Computed values

r²SCAN gives VCoIr2 (P4/mmm) a spectral reflectance R(λ) at 450 nm of 69 %, a spectral reflectance R(λ) at 550 nm of 68 %, a spectral reflectance R(λ) at 633 nm of 68 % and a spectral reflectance R(λ) at 650 nm of 68 %.